Calculated properties

tetragonal Ba₃NdZn₄ (#123) / SevenNet-0 (machine-learned potential) / bulk modulus 24 GPa
hexagonal AgZrPd₂ (#194) / EAM (force field) / bulk modulus 134 GPa
cubic CaSc₂O₄ (#227) / MACE-MPA-0+D3(BJ) (machine-learned potential) / bulk modulus 130 GPa
monoclinic Ga₅AlN₂Sb₄ (#5) / PET-MAD-S 1.6 (machine-learned potential) / bulk modulus 71 GPa
γ′-Ni3Al (Pm-3m) / GGA-PBEsol / bulk modulus 204 GPa; vs measured: bulk modulus 174.3 GPa (γ')
orthorhombic V₂Ga (#63) / DFT-LDA / bulk modulus 188 GPa
tetragonal Co₂PtPdSi₂ (#115) / GGA-PBEsol / bulk modulus 207 GPa
KNa2AsO4 (I222), on the lattice of KAg2AsO4 / MACE-MPA-0 (machine-learned potential) / bulk modulus 33 GPa
tetragonal TiNiCu₂ (#129) / MACE-MPA-0 (machine-learned potential) / bulk modulus 145 GPa
tetragonal ZrFeSi (#129), lattice parameters set to LuFeSi values / GGA-PBEsol / bulk modulus 106 GPa
Au3Cu (P63/mmc) / MACE-MPA-0 (machine-learned potential) / bulk modulus 137 GPa
cubic ZrRuOsAl (#216) / GGA-PBEsol / bulk modulus 221 GPa
ZrMoSi (P-62m) / PET-OMat-S (machine-learned potential) / bulk modulus 169 GPa
LiSb3O8 (C2/m) / SevenNet-0 (machine-learned potential) / bulk modulus 30 GPa
monoclinic KAuCdS₂ (#13) / GGA-PBEsol / bulk modulus 24 GPa
Ba4CaO5 (I4/m) / MACE-MPA-0 (machine-learned potential) / bulk modulus 66 GPa
monoclinic Na₄NiO₄ (#12) / PET-OMat-S (machine-learned potential) / bulk modulus 36 GPa
tetragonal W₂FePt₉ (#123) / PET-OMat-S (machine-learned potential) / bulk modulus 239 GPa
LaTlS2 (R-3m) / GGA-PBEsol / bulk modulus 46 GPa
monoclinic In₄AlPAs₄ (#8) / SevenNet-l3i5+D3(BJ) (machine-learned potential) / bulk modulus 57 GPa
rhombohedral Mg₄Pd₃Cu (#166) / PET-OMat-S (machine-learned potential) / bulk modulus 86 GPa
tetragonal SrMg₄Ge₃ (#123) / MACE-MPA-0 (machine-learned potential) / bulk modulus 47 GPa
monoclinic Nb₂NiSb (#11), lattice parameters set to Nb₂NiAs values / GGA-PBEsol / bulk modulus 289 GPa
tetragonal LiNi₂As₂ (#139) / PET-OMat-S (machine-learned potential) / bulk modulus 79 GPa
orthorhombic ordered Hg₀.₇₅Mg₀.₂₅S (#38) / GGA-PBEsol / bulk modulus 59 GPa
tetragonal Sr₂HfO₄ (#139), under 15 GPa / MACE-MPA-0+D3(BJ) (machine-learned potential) / bulk modulus 198 GPa
orthorhombic MnIrNiAl (#47) / r2SCAN meta-GGA (remark: doubtful: it relaxed to a cell whose proportions differ from the given one's by over 8%) / bulk modulus 198 GPa
tetragonal K₄Zn₄As₂BiSb (#107) / PET-MAD-S 1.6 (machine-learned potential) / bulk modulus 26 GPa
tetragonal Ag₂AuAl (#123) / AM05 / bulk modulus 127 GPa
orthorhombic Y₂ZnIn (#38) / PET-MAD-S 1.6 (machine-learned potential) / bulk modulus 59 GPa
triclinic C₈H₁₂S₄ (#2) / r²SCAN+D3(BJ) / bulk modulus 10 GPa
tetragonal Ta₂Ag₉Ni (#123), lattice parameters set to Ta₂Pt₉Ni values / GGA-PBEsol / bulk modulus 228 GPa